When H$_{2}$O(ads) on NbSi$_{2}$(10-12) with Si termination is calculated with detailed balance with unit sticking on optB88-vdW//rev-vdW-DF2 (remark: the same calculation in rev-vdW-DF2 missed its lab check on binding energies), the base-10 logarithm of the desorption rate constant in s⁻¹ at 200 °C is 10.6, the base-10 logarithm of the desorption rate constant in s⁻¹ at 300 °C is 11.3 and the base-10 logarithm of the desorption rate constant in s⁻¹ at 400 °C is 11.7.

When SiF2 adsorbed on Si-terminated hexagonal MoSi2(10-11) is calculated with detailed balance with unit sticking on RPBE//rev-vdW-DF2 (remark: the same calculation in rev-vdW-DF2 missed its lab check on binding energies), the base-10 logarithm of the desorption rate constant in s⁻¹ at 200 °C is 0.2, the base-10 logarithm of the desorption rate constant in s⁻¹ at 300 °C is 3.1 and the base-10 logarithm of the desorption rate constant in s⁻¹ at 400 °C is 5.1.

When ZnCl$_{2}$_ads on ruthenium (0001) is calculated with detailed balance with unit sticking on r2SCAN+rVV10//rev-vdW-DF2 (remark: the same calculation in rev-vdW-DF2 missed its lab check on binding energies; some starts fell apart, so it may be short-lived), the base-10 logarithm of the desorption rate constant in s⁻¹ at 200 °C is -8.3, the base-10 logarithm of the desorption rate constant in s⁻¹ at 300 °C is -4.3 and the base-10 logarithm of the desorption rate constant in s⁻¹ at 400 °C is -1.5.

We ran detailed balance with unit sticking on optB88-vdW//rev-vdW-DF2 on BH2OC(CH3)(CHC(CH3)(O)) adsorbed on Mo(111) (remark: the same calculation in rev-vdW-DF2 missed its lab check on binding energies) and found that its base-10 logarithm of the desorption rate constant in s⁻¹ at 200 °C is -12.7, its base-10 logarithm of the desorption rate constant in s⁻¹ at 300 °C is -7.2 and its base-10 logarithm of the desorption rate constant in s⁻¹ at 400 °C is -3.4.